Calculated properties

- amorphous 84SiO2–16CaO (mol%): r²SCAN with HSE06's shift (remark: a learned potential made the glass) theoretical E_g (Tauc) 6.869 eV, RI at 633 nm 1.507